First-principles data

| compound | space group | system | method | remark | electron effective mass [mₑ] |
|---|---|---|---|---|---|
| orthorhombic NaHCl2 | Pnnm | uniaxially strained by +4.5% along [010], zero transverse strain | r²SCAN | - | 0.43 |
| orthorhombic ZrGeO4 | Cmmm | - | r²SCAN | - | 0.40 |
| PbB2ZrO6 | R-3 | - | LAK | doubtful | 1.19 |
| triclinic C2H6N10O2 | P-1 | +2% biaxial strain parallel to (001) | TASK | doubtful | 6.07 |
| delafossite CuInO2 | R-3m | +3% shear strain between [1-100] and [11-20] | GGA-PBEsol | - | 0.50 |
| monoclinic C4H9Cl2F3O3PTeSb | P2_1/c | - | r2SCAN+D3(BJ)-ATM | - | 1.35 |
| orthorhombic PbSnLi8O8 | Amm2 | with the lattice vectors of Li8SnGeO8 | GGA-PBEsol | - | 0.55 |
| triclinic C6H14N4O4Te2 | P-1 | - | rVV10 | doubtful | 3.08 |